## unsupported (101) nanosheet comprising 8 cationic layers of orthorhombic Pca21-HfO2, polar c axis, F⁻ adsorption on the positive face and H⁺ adsorption on the negative face, 1 of each per 36 Å² surface cell
r²SCAN+rVV10 results
remark: not checked against measurements
d_7,8 (cation layers numbered from the P+ surface): 1.615 Å

## Pca2₁ ZrO2 with 3.12% Ba on cation sites, compensated by vacancies on 1.56% of O sites, εxx = εyy = -1% referred to the polar phase's (001) plane, this phase's own lowest-energy orientation, one SQS realization, Zr31BaO63
DFT-r2SCAN results
remark: not checked against measurements
total energy difference with respect to the Pca2_1 ferroelectric film: 0.0 meV per formula unit

## the gas-phase dissociation GaHEt2⁻ → GaEt2⁻ + H
ωB97M-V//ωB97X-D3(BJ) results
remark: not checked against measurements; the ion is at best metastable
reaction energy for dissociation at 0 K: 2.33 eV

## interstitial H in amorphous InGaZnO4 (cooled at 3 K/ps), 168-atom sample no. 3
HSE06 (relaxed in HSE06) results
remark: a learned potential made the glass; not checked against measurements; the RPA puts such levels lower in energy
Ec − E(+1/-1) between the ground-state sites of the two charge states (q = -1: hydride only): -0.88 eV
(+1/-1) charge transition level below the conduction band minimum, between the most stable site of each charge state: -0.54 eV

## In-Ga-Zn oxide (amorphous, 1:3:2 metal atomic ratio), O atom (bonded to 1 In and 2 Ga; 3.95 Å from the defect) at an O vacancy holding two H (charge 0; as two H on metals; the missing O was bonded to 2 In and 1 Ga; nearest metals In at 1.8 Å, Ga at 1.8 Å, In at 2.3 Å, Ga at 3.1 Å and Ga at 3.2 Å)
HSE06 on r²SCAN geometries results
remark: such values missed their lab check; a learned potential made the glass
oxygen-17 quadrupolar coupling C_Q: 5.39 MHz

## amorphous ternary oxide containing gallium and zinc in a mole ratio of 5 to 1, O atom (bonded to 2 Ga and 1 Zn; 3.13 Å from the defect) at interstitial H (charge -1; as H on metal; nearest metals Ga at 1.5 Å, Ga at 2.0 Å, Ga at 3.2 Å, Zn at 3.3 Å and Ga at 3.6 Å)
DFT-r2SCAN results
remark: not checked against measurements; a learned potential made the glass; usually not the lowest form at this charge; includes a lasting rearrangement of the glass; without the cell's charged background, about 0.2 eV higher per unit of positive charge; with the core hole its sign may differ
initial-state oxygen 1s core-electron binding energy minus its mean value in the film without defects: -0.12 eV
O 1s BE shift (initial state only, same atom, defective minus pristine): -0.11 eV

## an O vacancy with added 2 H near the interface of amorphous SiO2 on amorphous InGaZnO4 (model 2), 0.5 Å into the amorphous InGaZnO4 from interface 2
TASK results
remark: one site in one model; shallow levels aren't counted; the passivant doesn't stay bonded at the defect; a nearby site is lower; a lower state of another sort isn't counted; includes a wider rearrangement of the stack
stable charge state at the VBM of amorphous InGaZnO4: 4 e
most stable charge state when EF lies at the CBM of a-InGaZnO4: 2 e

## reaction Cu(hfac)2* → Cu(CF3C(O)CC(CF3)O)(hfac)* + H* on Al-terminated θ-CuAl2(001) precovered with 2.7 CH3 per nm², 1.83 nm² cell, hfac: hexafluoroacetylacetonate
r²SCAN+rVV10//rev-vdW-DF2 results
remark: the same calculation in rev-vdW-DF2 missed its lab check on clean surfaces' barriers; the barrier may be too high, as the path starts above the reactants' lowest state; the surface itself rearranges
transition-state energy referenced to the vapor-phase reactant: -3.33 eV
change in apparent activation energy relative to the clean surface, both measured from the gas phase: 0.58 eV

## Nb (niobium) (Im-3m), substitutional Cu solute on the Nb site at a coherent (112) twin boundary, with an in-plane translation away from the ideal structure
RPBE on r²SCAN geometries results
remark: not checked against measurements; the reference site may not be converged
segregation energy at the site closest to the fault plane (negative = bound): -0.089 eV

## t-phase Hf0.5Zr0.5O2 (P42/nmc) with 6.25% Ca (cation-site basis) and 3.12% compensating O vacancies (O-site basis), zero stress, one Hf15Zr15Ca2O62 special quasirandom structure (SQS)
r²SCAN+rVV10 results
remark: not checked against measurements; the tetragonal cell is distorted, and is tetragonal only on average
bulk modulus K (VRH): 203 GPa
Hill average of the shear modulus, μH: 82 GPa

## Be and Zr co-doped wurtzite GaN (16.7% and 16.7% of cation sites, respectively), zero stress, one Ga32Be8Zr8N48 special quasirandom structure (SQS)
r²SCAN+rVV10 results
remark: not checked against measurements
static dielectric constant perpendicular to c at fixed strain: 11.60
static relative permittivity εr along c at constant strain: 16.25

## α-PbO2-type TiO2 with 4 Al for Ti and 2 O vacancies in 12 formula units, one quasi-random cell, stress-free
DFT (LDA) results
remark: the same calculation in r2SCAN+rVV10 missed its lab check; the α-PbO2-type cell is partly reconstructed; these methods wrongly put other TiO2 phases below rutile; the α-PbO2-type cell's phonons weren't tested
E_rel (rutile reference): -14.9 meV per formula unit

## reaction Ir(SiH3)(CO)(g) → Ir(SiH3)(g) + CO(g)
ωB97M-V//ωB97X-D3(BJ) results
remark: not checked against measurements; unsure, as CCSD(T) disagrees; includes a large, rough spin-orbit shift
bond strength (BDE, 0 K): 2.16 eV

## gas-phase dissociative ionization e⁻ + MoCpCl(CO) → MoCpCl⁺ + CO + 2 e⁻
B2GP-PLYP-D3(BJ)//ωB97X-D3(BJ) results
remark: not checked against measurements
0 K thermochemical threshold energy: 8.05 eV

## the reaction Ru(tmm)(CO)3* → Ru(CH2C(CH)CH2)(CO)3* + H* on Ru(0001), tmm: trimethylenemethane
harmonic transition-state theory on r²SCAN+rVV10//rev-vdW-DF2 results
remark: the same calculation in rev-vdW-DF2 missed its lab check on barriers
log10 of the rate constant of the forward reaction in s⁻¹ at 200 °C: 9.9
log10 of the rate constant of the forward reaction in s⁻¹ at 300 °C: 10.4
log10 of the rate constant of the forward reaction in s⁻¹ at 400 °C: 10.8
log10 of the reactive uptake coefficient per gas-surface collision at T = 300 °C: 0.0

## 3-layer stack of WSi2N4 in AbBcBbA BcCaCcB CaAbAaC stacking, stacking sequence read from the bottom up, capital letters denote anions
r²SCAN+rVV10 results
remark: not checked against measurements
projected weight of the lowest-energy conduction band state on layer 2 from the bottom: 0.00 %
projected weight of the lowest-energy conduction band state on layer 3 from the bottom: 100 %

## Ru atom dissolved interstitially in amorphous Nb2O5, charge state +4, averaged over the lowest-energy site in each cell
DFT-r2SCAN results
remark: this method missed its lab check; a learned potential made the glass
first-neighbour distance of the Ru atom: 1.92 Å

## F on O's site in amorphous In-Ga-Zn oxide (In:Ga:Zn = 4:1:1), at an O site originally bonded to Ga at 1.98 Å, In at 2.11 Å, In at 2.23 Å, In at 2.43 Å, Fermi level at the conduction band minimum, against ½F2 and ½O2
HISS results
remark: a learned potential made the glass; not checked against measurements; one site in one model; includes a lasting rearrangement of the glass
E^f (q = -1): 0.19 eV

## Ge (germanium) (Fd-3m), tensile loading in the [110] direction, uniaxial stress state
RPBE results
true stress in tension at 15% strain: 9.79 GPa
true stress in tension at 17.5% strain: 10.3 GPa
true stress in tension at 20% strain: 10.5 GPa
true stress in tension at 22.5% strain: 10.6 GPa
true stress in tension at 25% strain: 10.7 GPa
true stress in tension at 27.5% strain: 10.4 GPa

## antiparallel bilayer of MoS2 in AbA AcA stacking, stacking sequence read from the bottom up, capital letters denote anions
r²SCAN+rVV10 results
remark: not checked against measurements
total energy referenced to the AbA BaB-stacked structure: 67.89 meV per unit cell
van der Waals gap (distance between facing atomic planes): 3.685 Å

## amorphous In-Ga-Zn oxide (In:Ga:Zn = 5:1:6), O atom (of a hydroxyl; neighbours Zn at 2.02 Å (which has 4 O), In at 2.13 Å (5 O), In at 2.52 Å (6 O); H at 1.014 Å; 1.01 Å from the defect) at interstitial H (charge +1; as a hydroxyl; nearest metals Zn at 2.5 Å, In at 2.5 Å, Ga at 2.6 Å, Zn at 2.7 Å and Zn at 3.0 Å)
LAK ΔSCF on r²SCAN geometries results
remark: a learned potential made the glass; includes a lasting rearrangement of the glass; without the cell's charged background, about 0.2 eV higher per unit of positive charge
O 1s XPS binding energy shift vs. the mean over O atoms in the defect-free film: 1.29 eV

## isolated system of one neutral sulfur atom and one neutral chromium atom, lowest-energy state found, separate α and β spatial orbitals
scalar-relativistic LDA results
remark: unlike r2SCAN's
net number of unpaired spins at a separation of 0.4 Å: 0.00
net number of unpaired spins at a separation of 0.8 Å: 2
net number of unpaired spins at a separation of 0.9 Å: 0.00
net number of unpaired spins at a separation of 1.2 Å: 2
net number of unpaired spins at a separation of 1.4 Å: 2
net number of unpaired spins at a separation of 1.5 Å: 2

## isolated system of one neutral strontium atom and one neutral osmium atom, state: lowest found, energy reference: free atoms
scalar-relativistic ωB97M-V results
remark: not checked against measurements
pair interaction energy at an interatomic distance of 0.35 Å: 9774.9 eV
pair interaction energy at an interatomic distance of 0.4 Å: 6722.9 eV
pair interaction energy at an interatomic distance of 0.45 Å: 4730.1 eV
pair interaction energy at an interatomic distance of 0.5 Å: 3351.7 eV
pair interaction energy at an interatomic distance of 0.6 Å: 1770.4 eV
pair interaction energy at an interatomic distance of 0.7 Å: 1014.6 eV

## 5-layer stack of BN in Ab Ba Ac Ca Ac stacking, stacking sequence read from the bottom up, capital letters denote anions
optB86b-vdW results
remark: not checked against measurements
valence band edge referenced to the upper vacuum level: -5.861 eV
EC − E_vac,top: -1.755 eV